Relaxed structures from a DFT study of O on Sb's site in GaAlSb2 (P-4m2)

They can include metastable forms and reference structures, such as a clean host or a free molecule. Learned potentials proposed many of the starting structures, and made any amorphous part.

A periodic cell (Al12Ga12OSb23, charge -2, net moment 1 μB), relaxed in HSE06 with forces of up to 0.19 eV/Å left:
48
Lattice="-4.3383 -8.6766 -6.1288 4.3383 -8.6766 6.1288 -8.6766 4.3383 6.1288" pbc="T T T"
O -4.36 -6.47 -3.327
Al -2.262 -10.858 -3.131
Al -2.67 -6.489 -2.963
Al -6.045 -6.486 -2.943
Sb -2.084 -13.029 -1.612
Sb -2.191 -8.716 -1.559
Sb -6.496 -8.693 -1.515
Sb -6.519 -4.297 -1.488
Sb -2.191 -4.275 -1.549
Ga -4.22 -13.057 -0.053
Ga -0.021 -8.791 -0.014
Ga -4.322 -8.726 0.014
Ga -8.767 -4.299 -0.047
Ga -4.338 -4.251 0.019
Ga -0.028 -4.225 -0.009
Ga 0.004 -16.699 0.064
Ga 0.03 -13.702 0.058
Sb 0.047 -11.087 1.401
Sb -0.016 -6.517 1.435
Sb -0.051 -1.938 1.409
Sb -4.247 -10.896 1.51
Sb -8.73 -6.492 1.477
Sb -4.331 -6.491 1.483
Sb -9.01 -2.159 1.551
Sb -4.417 -2.115 1.576
Al -6.436 -10.867 2.997
Al -2.043 -10.855 3.039
Al -6.53 -6.521 2.998
Al -2.157 -6.519 3.038
Al 2.121 -6.521 3.001
Al -6.708 -2.162 3.022
Al -2.153 -2.16 3.041
Sb -6.566 -13.028 4.522
Sb -6.547 -8.694 4.51
Sb 2.235 -8.681 4.532
Sb -6.533 -4.352 4.549
Sb -6.544 0.023 4.544
Sb -2.134 -8.688 4.597
Sb -2.115 -4.345 4.576
Ga -4.384 -8.717 6.055
Ga 0.087 -8.652 6.095
Ga -4.321 -4.346 6.07
Ga -4.369 -0.006 6.095
Sb -4.252 -6.536 7.594
Sb -4.331 -2.184 7.618
Sb 0.33 -6.511 7.68
Al -6.487 -6.493 9.103
Al -1.999 -6.494 9.101

A periodic cell (Al12Ga12OSb23, charge -3), relaxed in HSE06 with forces of up to 0.25 eV/Å left:
48
Lattice="-4.3383 -8.6766 -6.1288 4.3383 -8.6766 6.1288 -8.6766 4.3383 6.1288" pbc="T T T"
O -4.474 -6.611 -3.216
Al -2.755 -6.47 -3.1
Al -2.241 -10.95 -3.034
Al -6.16 -6.539 -2.893
Sb -2.204 -8.679 -1.616
Sb -2.223 -4.301 -1.602
Sb -6.547 -8.746 -1.472
Sb -6.537 -4.296 -1.5
Sb -1.904 -13.086 -1.447
Ga -4.167 -13.068 -0.064
Ga -8.797 -4.333 -0.079
Ga -4.316 -8.735 -0.01
Ga -0.063 -8.661 -0.013
Ga -4.343 -4.271 -0.004
Ga -0.063 -4.199 -0.006
Ga 0.054 -16.674 0.155
Sb -0.001 -10.915 1.366
Sb -4.26 -10.902 1.505
Sb -8.753 -6.515 1.487
Sb -4.332 -6.496 1.473
Sb 0.015 -6.443 1.476
Sb -9.026 -2.182 1.512
Sb -0.021 -1.976 1.477
Sb -4.422 -2.138 1.568
Al -6.444 -10.903 3.003
Al -2.058 -10.833 3.029
Al -6.531 -6.541 2.985
Al -2.155 -6.518 3.036
Al -6.72 -2.19 3.01
Al 2.141 -6.525 3.093
Al -2.16 -2.194 3.05
Sb -6.587 -13.094 4.488
Sb -6.535 -8.707 4.482
Sb -6.57 -0.005 4.542
Sb -2.129 -8.686 4.6
Sb 2.286 -8.73 4.556
Sb -6.551 -4.367 4.55
Sb -2.112 -4.367 4.602
Ga -4.386 -8.723 6.031
Ga 0.117 -8.687 6.065
Ga -4.337 -4.376 6.086
Ga -4.413 -0.05 6.129
Ga -8.334 -9.303 6.547
Sb -4.29 -6.567 7.607
Sb 0.307 -6.547 7.65
Sb -4.356 -2.223 7.649
Al -6.557 -6.476 9.093
Al -1.999 -6.538 9.074

A periodic cell (Al12Ga12OSb23, charge +1), relaxed in DD-RSH-CAM with forces of up to 0.51 eV/Å left:
48
Lattice="-4.3383 -8.6766 -6.1288 4.3383 -8.6766 6.1288 -8.6766 4.3383 6.1288" pbc="T T T"
O -4.343 -6.488 -3.67
Al -5.968 -6.496 -3.079
Al -2.706 -6.5 -3.102
Sb -2.225 -13.016 -1.58
Sb -2.228 -8.656 -1.571
Sb -6.459 -8.643 -1.56
Sb -2.218 -4.347 -1.576
Sb -6.472 -4.362 -1.529
Ga -4.34 -8.721 0.03
Ga -8.651 -4.316 0.02
Ga -4.335 -4.285 0.028
Ga -4.333 -13.043 0.066
Sb -8.694 -6.516 1.495
Sb -4.316 -6.505 1.508
Sb -0.01 -6.512 1.519
Sb -4.299 -10.863 1.572
Sb 0.029 -10.792 1.571
Sb -8.985 -2.182 1.579
Sb -4.44 -2.16 1.588
Sb -0.066 -2.227 1.566
Al -6.525 -10.854 3.017
Al -10.852 -6.475 3.034
Al -6.506 -6.49 3.008
Al -6.702 -2.174 3.038
Al -2.146 -10.854 3.128
Al -2.177 -6.516 3.078
Al -2.251 -2.158 3.109
Sb -6.435 -13.026 4.534
Sb -6.431 -8.684 4.544
Sb 2.101 -8.665 4.548
Sb -6.52 0 4.549
Sb -2.151 -8.674 4.634
Sb -6.523 -4.344 4.561
Sb -2.137 -4.348 4.602
Ga -8.662 -8.283 5.842
Ga -8.674 3.921 5.819
Ga -8.706 -4.306 6.063
Ga -4.335 -4.348 6.087
Ga -8.704 -0.034 6.065
Ga -4.33 0.023 6.056
Ga -4.321 -8.711 6.182
Ga -0.002 -8.664 6.205
Sb -4.224 -6.499 7.64
Sb -4.321 -2.158 7.587
Sb 0.329 -6.512 7.721
Al -1.984 -6.534 9.127
Al -6.471 -2.161 9.124
Al -6.41 -6.526 9.161

A periodic cell (Al12Ga12OSb23, net moment 1 μB), relaxed in DD-RSH-CAM with forces of up to 0.52 eV/Å left:
48
Lattice="-4.3383 -8.6766 -6.1288 4.3383 -8.6766 6.1288 -8.6766 4.3383 6.1288" pbc="T T T"
O -4.349 -6.481 -3.619
Al -5.988 -6.493 -3.069
Al -2.7 -6.498 -3.094
Sb -2.189 -13.026 -1.587
Sb -2.219 -8.666 -1.579
Sb -6.469 -8.65 -1.556
Sb -2.213 -4.337 -1.577
Sb -6.48 -4.351 -1.528
Ga -4.305 -13.051 0.03
Ga -4.336 -8.719 0.022
Ga -8.681 -4.312 -0.013
Ga -4.336 -4.28 0.024
Sb 0.041 -10.886 1.519
Sb -8.701 -6.507 1.488
Sb -4.331 -6.504 1.51
Sb -0.022 -6.513 1.486
Sb -0.051 -2.13 1.512
Sb -4.282 -10.872 1.55
Sb -8.986 -2.18 1.568
Sb -4.427 -2.149 1.582
Al -6.492 -10.862 3.017
Al -10.866 -6.49 3.028
Al -6.525 -6.501 3.017
Al -6.698 -2.17 3.028
Al -2.113 -10.856 3.098
Al -2.176 -6.517 3.066
Al -2.212 -2.157 3.086
Sb -6.482 -13.028 4.538
Sb -6.466 -8.691 4.541
Sb 2.141 -8.671 4.544
Sb -6.524 0.003 4.546
Sb -2.142 -8.679 4.618
Sb -6.523 -4.343 4.556
Sb -2.133 -4.346 4.591
Ga -8.662 -8.652 6.018
Ga -4.335 -8.718 6.14
Ga -8.706 -4.351 6.066
Ga -4.331 -4.343 6.086
Ga -8.707 0.016 6.071
Ga -4.337 0.011 6.068
Ga 0.025 -8.659 6.17
Sb -4.233 -6.513 7.626
Sb -4.325 -2.165 7.607
Sb 0.318 -6.512 7.716
Al -1.999 -6.522 9.126
Al -6.509 -2.171 9.128
Al -6.423 -6.519 9.152
Ga -4.337 -4.35 12.152

A periodic cell (Al12Ga12OSb23, charge -1), relaxed in DD-RSH-CAM with forces of up to 0.51 eV/Å left:
48
Lattice="-4.3383 -8.6766 -6.1288 4.3383 -8.6766 6.1288 -8.6766 4.3383 6.1288" pbc="T T T"
O -4.352 -6.47 -3.368
Al -2.247 -10.821 -3.126
Al -2.676 -6.488 -2.963
Al -6.023 -6.483 -2.944
Sb -2.126 -13.039 -1.63
Sb -6.495 -8.675 -1.508
Sb -2.186 -8.704 -1.55
Sb -6.519 -4.31 -1.478
Sb -2.2 -4.284 -1.527
Ga -4.244 -13.07 -0.03
Ga -0.013 -8.829 -0.018
Ga -4.321 -8.723 0.023
Ga -8.75 -4.291 -0.011
Ga -4.35 -4.256 0.049
Ga -0.026 -4.174 -0.011
Sb 0.067 -11.191 1.402
Sb -0.035 -6.512 1.411
Sb -0.04 -1.822 1.409
Sb -4.225 -10.899 1.512
Sb -8.73 -6.494 1.492
Sb -4.343 -6.504 1.517
Sb -9.015 -2.158 1.586
Sb -4.425 -2.117 1.606
Al -6.422 -10.866 2.978
Al -2.029 -10.885 3.043
Al -6.548 -6.518 3.02
Al -2.154 -6.519 3.041
Al 2.102 -6.523 2.972
Al -6.717 -2.161 3.042
Al -2.15 -2.124 3.043
Sb -6.54 -13.008 4.528
Sb -6.529 -8.714 4.523
Sb 2.181 -8.679 4.518
Sb -2.123 -8.699 4.582
Sb -6.527 -4.353 4.558
Sb -2.102 -4.332 4.553
Sb -6.542 0.024 4.556
Ga -8.693 -12.341 6.037
Ga -8.67 -9.387 6.051
Ga -4.356 -8.738 6.074
Ga 0.055 -8.649 6.138
Ga -4.306 -4.338 6.062
Ga -4.366 -0.005 6.104
Sb -4.237 -6.534 7.589
Sb -4.329 -2.186 7.63
Sb 0.325 -6.504 7.722
Al -6.459 -6.534 9.104
Al -2.014 -6.505 9.117

A periodic cell (Al12Ga12OSb23, charge -2, net moment 1 μB), relaxed in DD-RSH-CAM with forces of up to 0.55 eV/Å left:
48
Lattice="-4.3383 -8.6766 -6.1288 4.3383 -8.6766 6.1288 -8.6766 4.3383 6.1288" pbc="T T T"
O -4.361 -6.47 -3.322
Al -2.267 -10.859 -3.134
Al -2.676 -6.489 -2.967
Al -6.041 -6.486 -2.947
Sb -2.068 -13.025 -1.612
Sb -2.189 -8.714 -1.569
Sb -2.188 -4.275 -1.56
Sb -6.497 -8.691 -1.524
Sb -6.52 -4.299 -1.496
Ga -4.215 -13.059 -0.054
Ga -0.022 -8.797 -0.012
Ga -4.321 -8.727 0.012
Ga -8.771 -4.297 -0.05
Ga -4.336 -4.249 0.017
Ga -0.029 -4.221 -0.008
Ga 0.006 -16.692 0.079
Ga 0.032 -13.711 0.071
Sb 0.046 -11.1 1.398
Sb -0.014 -6.518 1.438
Sb -0.054 -1.927 1.406
Sb -4.247 -10.897 1.518
Sb -8.732 -6.49 1.481
Sb -4.331 -6.489 1.488
Sb -9.022 -2.159 1.559
Sb -4.423 -2.113 1.585
Al -6.438 -10.867 3.003
Al -2.04 -10.856 3.037
Al -6.531 -6.521 2.998
Al -2.156 -6.519 3.038
Al 2.122 -6.521 3.007
Al -6.717 -2.162 3.021
Al -2.154 -2.159 3.037
Sb -6.58 -13.032 4.521
Sb -6.559 -8.692 4.511
Sb 2.25 -8.684 4.532
Sb -6.534 -4.351 4.544
Sb -6.545 0.024 4.536
Sb -2.133 -8.689 4.593
Sb -2.112 -4.344 4.57
Ga -4.387 -8.72 6.054
Ga 0.093 -8.652 6.094
Ga -4.32 -4.347 6.07
Ga -4.369 -0.007 6.094
Sb -4.249 -6.537 7.6
Sb -4.331 -2.185 7.627
Sb 0.339 -6.512 7.687
Al -6.487 -6.492 9.098
Al -1.993 -6.493 9.099

A periodic cell (Al12Ga12OSb23, charge -3), relaxed in DD-RSH-CAM with forces of up to 0.10 eV/Å left:
48
Lattice="-4.3383 -8.6766 -6.1288 4.3383 -8.6766 6.1288 -8.6766 4.3383 6.1288" pbc="T T T"
O -4.492 -6.597 -3.216
Al -2.807 -6.454 -3.115
Al -2.23 -10.961 -3.028
Al -6.145 -6.535 -2.893
Sb -2.215 -8.667 -1.643
Sb -2.231 -4.305 -1.618
Sb -6.546 -8.746 -1.481
Sb -6.543 -4.298 -1.5
Sb -1.88 -13.098 -1.433
Ga -4.156 -13.074 -0.053
Ga -8.807 -4.317 -0.074
Ga -4.315 -8.741 -0.008
Ga -0.072 -8.667 -0.029
Ga -4.344 -4.269 0
Ga -0.07 -4.207 -0.013
Ga 0.045 -16.709 0.173
Sb -0.01 -10.929 1.364
Sb -4.267 -10.904 1.521
Sb -8.752 -6.505 1.484
Sb -4.324 -6.499 1.482
Sb 0.017 -6.449 1.479
Sb -9.049 -2.177 1.535
Sb -0.016 -1.986 1.488
Sb -4.425 -2.137 1.578
Al -6.456 -10.9 3.008
Al -2.063 -10.839 3.032
Al -6.53 -6.531 2.975
Al -2.151 -6.522 3.04
Al -6.73 -2.181 3.001
Al 2.148 -6.531 3.099
Al -2.164 -2.195 3.05
Sb -6.607 -13.09 4.491
Sb -6.527 -8.696 4.472
Sb -6.551 -4.359 4.536
Sb -6.572 -0.001 4.531
Sb -2.121 -8.691 4.596
Sb 2.298 -8.744 4.55
Sb -2.098 -4.366 4.596
Ga -4.38 -8.729 6.036
Ga 0.127 -8.687 6.069
Ga -4.333 -4.369 6.079
Ga -4.413 -0.045 6.123
Ga -8.274 -9.29 6.563
Sb -4.286 -6.562 7.605
Sb 0.318 -6.551 7.667
Sb -4.357 -2.22 7.652
Al -6.556 -6.48 9.078
Al -2 -6.53 9.073
